{"compound": "B2 CdSr", "method": "PBE", "DOS within ~0.4 eV of EF [states/eV per atom]": 0.752, "direction-averaged Drude plasma frequency [eV]": 4.778, "orientation-averaged ρλ product [10⁻¹⁶ Ω m²]": 14.92}
{"compound": "Th2SbN2", "space_group": "I4/mmm", "system": "neutral Sb-site vacancy (VSb), -2% biaxial strain in the (001) plane, 25-atom supercell", "method": "PBEsol", "DOS within ~0.4 eV of EF [states/eV per atom]": 0.223}
{"compound": "B2 AlNi", "space_group": "Pm-3m", "system": "Li-for-Ni substitution (LiNi), 1 of 16 replaced", "method": "PBE", "DOS within ~0.4 eV of EF [states/eV per atom]": 0.413}
{"compound": "NiZnS4", "space_group": "P21/c", "method": "LDA", "DOS within ~0.4 eV of EF [states/eV per atom]": 0.477}
{"compound": "Ni2Lu Laves phase", "space_group": "Fd-3m", "system": "Sc-for-Lu substitution (ScLu), doped with 12.5% scandium", "method": "PBE", "DOS within ~0.4 eV of EF [states/eV per atom]": 0.765}
{"compound": "ordered Hf0.5Zr0.5N", "space_group": "P4/mmm", "system": "neutral N-site vacancy (VN) (next to 4 Hf and 2 Zr), +1% biaxial strain in the (001) plane, 32-atom supercell", "method": "PBEsol", "DOS within ~0.4 eV of EF [states/eV per atom]": 0.338}
{"compound": "Cu3Pt", "space_group": "Pm-3m", "method": "PBE", "DOS within ~0.4 eV of EF [states/eV per atom]": 0.424, "VRH shear modulus G [GPa]": 54.94, "E_VRH [GPa]": 148.7, "second-order elastic constant C11 [GPa]": 210.6, "second-order elastic constant C12 [GPa]": 147.9, "second-order elastic constant C44 [GPa]": 79.95}
{"compound": "Mg", "space_group": "Cmcm", "method": "LDA", "DOS within ~0.4 eV of EF [states/eV per atom]": 0.406}
{"compound": "TiYSi", "space_group": "P4/nmm", "method": "PBE", "DOS within ~0.4 eV of EF [states/eV per atom]": 1.029, "spin polarisation near the Fermi level [%]": -5.01, "maximum atom-resolved spin moment [μ_B]": 0.262}
{"compound": "Ni2CoSi6", "space_group": "P-3m1", "system": "Cu-for-Co substitution (CuCo), 1 of 4 replaced", "method": "PBE", "remark": "doubtful", "DOS within ~0.4 eV of EF [states/eV per atom]": 0.264}
{"compound": "SnNi3", "space_group": "Pmmn", "system": "neutral Ni-site vacancy (VNi) (site 2 of 2), 32 atoms per supercell", "method": "AM05", "DOS within ~0.4 eV of EF [states/eV per atom]": 0.782}
{"compound": "W3Nb2C2N3", "space_group": "P-6m2", "system": "O-for-C substitution (OC), 1 of 8 replaced", "method": "r2SCAN+rVV10", "DOS within ~0.4 eV of EF [states/eV per atom]": 0.275}
{"compound": "hexagonal ReB2", "space_group": "P63/mmc", "method": "AM05", "DOS within ~0.4 eV of EF [states/eV per atom]": 0.224}
{"compound": "Sn4RuMg", "space_group": "I4/mcm", "system": "neutral Mg-site vacancy (VMg), 24 atoms per supercell", "method": "PBEsol", "remark": "doubtful", "DOS within ~0.4 eV of EF [states/eV per atom]": 0.267}
{"compound": "GeSi5C5Sn", "space_group": "P3m1", "method": "r2SCAN+SOC", "DOS within ~0.4 eV of EF [states/eV per atom]": 0.112}
{"compound": "Al6TiTa", "space_group": "P-6m2", "system": "neutral Ta-on-Al antisite defect (TaAl) (site 1 of 2), 24 atoms per supercell", "method": "PBE", "DOS within ~0.4 eV of EF [states/eV per atom]": 0.566}
{"compound": "Mo2W2Ge3Si5", "space_group": "Pm", "system": "neutral Ge-on-Mo antisite defect (GeMo) (next to 3 Ge and 7 Si), 24 atoms per supercell", "method": "TPSS", "DOS within ~0.4 eV of EF [states/eV per atom]": 0.314}
{"compound": "MoTaS4", "system": "Fe-for-Mo substitution (FeMo) in a sheet, doped with 16.7% iron", "method": "PBE", "remark": "doubtful", "DOS within ~0.4 eV of EF [states/eV per atom]": 0.343}
{"compound": "tetragonal Mo5Si3", "method": "PBE", "DOS within ~0.4 eV of EF [states/eV per atom]": 0.626}
{"compound": "Ni8CoFe3", "space_group": "Cmmm", "method": "r2SCAN", "DOS within ~0.4 eV of EF [states/eV per atom]": 0.520, "spin polarisation near the Fermi level [%]": -46.99, "maximum atom-resolved spin moment [μ_B]": 3.180}
{"compound": "ordered Zr0.25Ti0.75N", "space_group": "C2/m", "method": "PBE", "DOS within ~0.4 eV of EF [states/eV per atom]": 0.405}
{"compound": "AgLi3", "space_group": "P63/mmc", "system": "Cu-for-Li substitution (CuLi), 1 of 18 replaced", "method": "r2SCAN", "DOS within ~0.4 eV of EF [states/eV per atom]": 0.310}
{"compound": "TiZr2N3", "space_group": "P-3m1", "system": "neutral Zr-site vacancy (VZr), 24 atoms per supercell", "method": "r2SCAN", "DOS within ~0.4 eV of EF [states/eV per atom]": 0.315}
{"compound": "PbSi3C3Sn", "system": "P-for-C substitution (PC) (site 1 of 3) in a sheet, doped with 16.7% phosphorus", "method": "r2SCAN", "remark": "doubtful", "DOS within ~0.4 eV of EF [states/eV per atom]": 0.100}
{"compound": "infinite-layer CuCaO2", "system": "neutral Ca-on-Cu antisite defect (CaCu), 32 atoms per supercell", "method": "AM05", "DOS within ~0.4 eV of EF [states/eV per atom]": 0.163}
{"compound": "hexagonal Laves phase Os2Sc", "system": "Ti-for-Sc substitution (TiSc), 1 of 12 replaced", "method": "r2SCAN+SOC", "DOS within ~0.4 eV of EF [states/eV per atom]": 0.841}
{"compound": "Al8Cu3Ir", "space_group": "C222", "method": "PBEsol", "DOS within ~0.4 eV of EF [states/eV per atom]": 0.379}
{"compound": "ordered Sn0.5Ge0.25Si0.25", "space_group": "P3m1", "system": "Ga-for-Si substitution (GaSi) (next to 1 Si and 3 Sn), doped with 25% gallium", "method": "PBE", "DOS within ~0.4 eV of EF [states/eV per atom]": 0.181}
{"compound": "Ni3Co3P4", "space_group": "Pmm2", "method": "r2SCAN", "remark": "doubtful: the average over energy may be far from the value at the Fermi level itself, and can even change the other way", "DOS within ~0.4 eV of EF [states/eV per atom]": 0.384}
{"compound": "Hf4CN3", "space_group": "Cmmm", "system": "Zr-for-Hf substitution (ZrHf) (next to 2 C and 4 N), doped with 12.5% zirconium", "method": "r2SCAN", "DOS within ~0.4 eV of EF [states/eV per atom]": 0.247}
{"compound": "tetragonal WSi2", "space_group": "I4/mmm", "system": "Mo-for-W substitution (MoW), -3.6% biaxial strain in the (001) plane, 1/9 doping", "method": "LDA", "DOS within ~0.4 eV of EF [states/eV per atom]": 0.156}
{"compound": "6R-CaSi2", "space_group": "R-3m", "system": "Al substituting for Si (site 1 of 2), 1 in 16", "method": "RPBE", "DOS within ~0.4 eV of EF [states/eV per atom]": 0.184}